DFT results

* single F atom on freestanding graphene with one C monovacancy, at the transition state for passing through: RPBE-D3(0) on r2SCAN+rVV10 geometries magnetic moment from the integrated net spin density 1 Bohr magnetons
* an O vacancy with added NH near the interface of amorphous SiO2 on amorphous InGaZnO4 (model 2), 2.3 Å into the amorphous InGaZnO4 from interface 1: HSE06 (remark: one site in one model; the passivant doesn't stay bonded at the defect) total spin magnetic moment (q = +4) 0.00 Bohr magnetons
* O dangling bond (backed by one Si) with added H near the interface of SiO2 on Si0.75Ge0.25(001) strained to Si, 5.4 Å into the amorphous SiO2 from interface 1: HSE06 (remark: one site in one model) total spin magnetic moment (q = 0) 0.00 Bohr magnetons
* •Si≡Si_3 centre near the interface of Si(001)/SiO$_{2}$/ZrO$_{2}$, 0.7 Å into the Si from interface 4, the lower (001) face of Si against SiO2: HSE06 (remark: one site in one model) total spin magnetic moment (q = 0) 1 Bohr magnetons, shortest bond length of the Si atom, to Si, charge state 0 2.328 Å, atomic charge of Si in the intrinsic atomic orbital basis, charge state 0 -0.05 e, maximum on-site spin moment from Hirshfeld partitioning, on Si, charge state 0 0.55 Bohr magnetons
* CH substituting for N in freestanding monolayer h-BN: HSE06 (remark: such sites, shapes and spins missed their lab check) overall spin moment when the charge is 0 0.0 Bohr magnetons
* in-plane Te divacancy in free-standing monolayer 2H-MoTe$_{2}$: HSE06 (remark: the spin is unsure; such sites, shapes and spins missed their lab check) overall spin moment when the charge is -2 4 Bohr magnetons
* Sn_Ga + H near the interface of amorphous HfO$_{2}$ on amorphous InGa$_{3}$Zn$_{2}$O$_{8}$, 1.4 Å into the amorphous InGa3Zn2O8 from interface 1: HSE06 (remark: one site in one model) total spin magnetic moment (q = 0) 0.00 Bohr magnetons
* interstitial O near the interface of SiO2 on Si(001) under 1.5% biaxial compression, 6.0 Å into the amorphous SiO2 from interface 1, bonded to 2 Si at charge 0, bonded to 2 Si at charge -2: HSE06 (remark: one site in one model; the defect moves or rebonds away from this site; its depth differs with its charge) total spin magnetic moment (q = -2) 0.00 Bohr magnetons, shortest bond length of the O atom, to Si, charge state -2 1.596 Å, atomic charge of O in the intrinsic atomic orbital basis, charge state -2 -0.93 e
* In-deficient site (V_In) with added H close to the a-HfO$_{2}$/a-In$_{2}$O$_{3}$ interface, 3.0 Å into the amorphous In2O3 from interface 1: HSE06 (remark: one site in one model) total spin magnetic moment (q = +1) 1 Bohr magnetons, shortest bond length of the H atom, to O, charge state +1 0.976 Å, atomic charge of H in the intrinsic atomic orbital basis, charge state +1 0.38 e, maximum on-site spin moment from Hirshfeld partitioning, on O, charge state +1 0.55 Bohr magnetons
* V_O near the interface of Al$_{2}$O$_{3}$ with cation-terminated In$_{0.5}$Ga$_{0.5}$As(001), 4.5 Å into the amorphous Al2O3 from interface 2, the lower cation-terminated (001) face of In0.5Ga0.5As against Al2O3, at a site bonded to 3 Al: HSE06 (remark: one site in one model) total spin magnetic moment (q = 0) 0.00 Bohr magnetons, d$_{min}$(Al–Al) across the vacancy, q = 0 2.89 Å
* Ag adatom defect in free-standing monolayer phosphorene: HSE06 (remark: such sites, shapes and spins missed their lab check) overall spin moment when the charge is +1 0.0 Bohr magnetons, shortest Ag–P bond length, charge state +1 2.44 Å, height of the Ag atom above the outermost atomic plane (q = +1) 1.42 Å, Bader charge of the Ag atom in charge state +1 0.38 e, overall spin moment when the charge is 0 1 Bohr magnetons, shortest Ag–P bond length, charge state 0 2.48 Å
* a Si dangling bond (backed by three C) near the interface of SiO2 on 4H-SiC(1-100), 0.3 Å into the 4H-SiC from interface 1: HSE06 (remark: one site in one model) total spin magnetic moment (q = +1) 0.00 Bohr magnetons, shortest bond length of the Si atom, to C, charge state +1 1.799 Å, atomic charge of Si in the intrinsic atomic orbital basis, charge state +1 1.21 e
* O vacancy with one extra H atom near the interface between (001)-oriented bixbyite In$_{2}$O$_{3}$ and an amorphous Al$_{2}$O$_{3}$ overlayer, 0.0 Å into the bixbyite In2O3 from interface 1: HSE06 (remark: one site in one model; the passivant doesn't stay bonded at the defect) total spin magnetic moment (q = +3) 0.00 Bohr magnetons, shortest bond length of the H atom, to O, charge state +3 0.984 Å, atomic charge of H in the intrinsic atomic orbital basis, charge state +3 0.40 e
* O-deficient site (V_O) with added N close to the a-Al$_{2}$O$_{3}$/a-InGaZnO$_{4}$ interface, 1.6 Å into the amorphous InGaZnO4 from interface 2: HSE06 (remark: one site in one model) total spin magnetic moment (q = +3) 2 Bohr magnetons, shortest bond length of the N atom, to O, charge state +3 1.223 Å, atomic charge of N in the intrinsic atomic orbital basis, charge state +3 -0.42 e, maximum on-site spin moment from Hirshfeld partitioning, on N, charge state +3 0.92 Bohr magnetons
* Ge_Ga point defect in suspended monolayer GaTe: HSE06 (remark: such sites, shapes and spins missed their lab check) overall spin moment when the charge is -1 0.0 Bohr magnetons, shortest Ge–Ga bond length, charge state -1 2.56 Å, Bader charge of the Ge atom in charge state -1 0.32 e
* single oxygen vacancy with an added NH unit near the amorphous Al$_{2}$O$_{3}$/amorphous InGa$_{3}$Zn$_{2}$O$_{8}$ heterointerface, 0.3 Å into the amorphous InGa3Zn2O8 from interface 1: HSE06 (remark: one site in one model; the passivant doesn't stay bonded at the defect) total spin magnetic moment (q = +2) 2 Bohr magnetons, maximum on-site spin moment from Hirshfeld partitioning, on N, charge state +2 1.57 Bohr magnetons
* one Cl atom on free-standing monolayer h-BN with a divacancy, where it lands: HSE06-D3(BJ) on r2SCAN+rVV10 geometries (remark: bonds of the sheet break open) magnetic moment from the integrated net spin density 1 Bohr magnetons, theoretical band gap at Γ for a periodic sheet of 70 atoms 2.69 eV
* O vacancy near the interface in HfO$_{2}$/SiO$_{2}$/Si(001), 2.2 Å into the amorphous SiO2 from interface 4, the lower (001) face of Si against SiO2, at a site bonded to 2 Si: HSE06 (remark: one site in one model) total spin magnetic moment (q = +1) 1 Bohr magnetons, d$_{min}$(Si–Si) across the vacancy, q = +1 3.13 Å, maximum on-site spin moment from Hirshfeld partitioning, on Si, charge state +1 0.63 Bohr magnetons
* missing O atom near the interface of a HfO$_{2}$ film on Si(001), 6.5 Å into the amorphous HfO2 from interface 1, the upper (001) face of Si against HfO2, at a site bonded to 3 Hf: HSE06 (remark: one site in one model) total spin magnetic moment (q = 0) 0.00 Bohr magnetons, d$_{min}$(Hf–Hf) across the vacancy, q = 0 3.18 Å
* an extra Co atom in hydrogenated amorphous silicon carbide (SiC:H) with 42% H, charge 0, mean over cells: r²SCAN (remark: the glass is a bond-switching model) N↑ − N↓ in the initial state of migration 1 Bohr magnetons, nearest-neighbor distance of Co in the initial state of migration 1.76 Å, initial-state strain energy of the glass matrix for migration 2.09 eV
* O vacancy near the interface between amorphous HfO$_{2}$ and monolayer MoS$_{2}$, HfO$_{2}$ on top, 4.2 Å into the amorphous HfO2 from interface 1, at a site bonded to 3 Hf: HSE06+D3(BJ) (remark: one site in one model) total spin magnetic moment (q = 0) 0.00 Bohr magnetons, d$_{min}$(Hf–Hf) across the vacancy, q = 0 3.43 Å
* near-interface O vacancy in SiO$_{2}$/GaN(1-100), 5.4 Å into the amorphous SiO2 from interface 2, at a site bonded to 2 Si: HSE06 (remark: one site in one model) total spin magnetic moment (q = 0) 0.00 Bohr magnetons, d$_{min}$(Si–Si) across the vacancy, q = 0 2.44 Å
* vacant O site with H introduced at the defect near the boundary between Al$_{2}$O$_{3}$ and (001)-oriented Si, 0.2 Å into the amorphous Al2O3 from interface 1, the upper (001) face of Si against Al2O3: HSE06 (remark: one site in one model) total spin magnetic moment (q = +1) 0.00 Bohr magnetons, shortest bond length of the H atom, to Si, charge state +1 1.616 Å, atomic charge of H in the intrinsic atomic orbital basis, charge state +1 -0.17 e
* an N vacancy near the interface of pseudomorphic Al0.25Ga0.75N on GaN(0001), 6.1 Å into the Al0.25Ga0.75N from interface 1, the Ga face, (0001), of GaN against Al0.25Ga0.75N, at a site bonded to 1 Al + 3 Ga: HSE06 (remark: one site in one model) total spin magnetic moment (q = 0) 1 Bohr magnetons, d$_{min}$(Ga–Ga) across the vacancy, q = 0 2.94 Å, maximum on-site spin moment from Hirshfeld partitioning, on Ga, charge state 0 0.20 Bohr magnetons
* an extra La atom in hydrogenated amorphous silicon carbide (SiC:H) with 42% H, charge +2, mean over cells' lowest sites: r²SCAN (remark: the glass is a bond-switching model; charge or spin leaves the guest in some cells) spin moment of the whole cell (N↑ − N↓) 1 Bohr magnetons
* H_i in the interfacial region of Si$_{4}$O$_{5}$N$_{2}$ on Si(001), 1.9 Å into the amorphous Si4O5N2 from interface 2, bonded to 1 N at charge +1, bonded to 1 Si at charge -1: HSE06 (remark: one site in one model; its depth differs with its charge) total spin magnetic moment (q = -1) 0.00 Bohr magnetons, shortest bond length of the H atom, to Si, charge state -1 1.62 Å, atomic charge of H in the intrinsic atomic orbital basis, charge state -1 -0.25 e
* one Au atom on free-standing monolayer 1T-SnS2 with one S vacancy in the upper face, where it lands from below: r2SCAN+rVV10 spin moment of the whole cell (N↑ − N↓) 1 Bohr magnetons
* hydrogen interstitial close to the amorphous HfO$_{2}$/amorphous SiO$_{2}$ interface, 0.8 Å into the amorphous SiO2 from interface 1, bonded to 1 O at charge +1, bonded to 1 Hf at charge -1: HSE06 (remark: one site in one model) total spin magnetic moment (q = -1) 0.00 Bohr magnetons, shortest bond length of the H atom, to Hf, charge state -1 1.801 Å, atomic charge of H in the intrinsic atomic orbital basis, charge state -1 -0.27 e
* Ti on Mo's site in free-standing monolayer 2H-MoSe2: HSE06 (remark: the spin is unsure; such sites, shapes and spins missed their lab check) overall spin moment when the charge is +1 3 Bohr magnetons, overall spin moment when the charge is 0 2 Bohr magnetons
* a Ga vacancy near the interface of Al2O3 on GaN(0001), 6.1 Å into the GaN from interface 1, the Ga face, (0001), of GaN against Al2O3, at a site bonded to 4 N: HSE06 (remark: one site in one model; a broken-symmetry spin state) total spin magnetic moment (q = +1) 0.00 Bohr magnetons, d$_{min}$(N–N) across the vacancy, q = +1 3.59 Å, maximum on-site spin moment from Hirshfeld partitioning, on N, charge state +1 0.76 Bohr magnetons
* one O2 molecule on free-standing pristine graphene, in its physisorption well: HSE06-D3(BJ) on r2SCAN+rVV10 geometries magnetic moment from the integrated net spin density 2 Bohr magnetons
* hydrogen interstitial close to the amorphous Al$_{2}$O$_{3}$/amorphous InGaZn$_{4}$O$_{7}$ interface, 2.2 Å into the amorphous InGaZn4O7 from interface 1, bonded to 1 O at charge +1, bonded to 2 Ga at charge -1: HSE06 (remark: one site in one model) total spin magnetic moment (q = -1) 0.00 Bohr magnetons, shortest bond length of the H atom, to Ga, charge state -1 1.67 Å, atomic charge of H in the intrinsic atomic orbital basis, charge state -1 -0.23 e